HSE06 run on ZrWMoN₂ (Cc) finished: computed energy band gap = 0.00 eV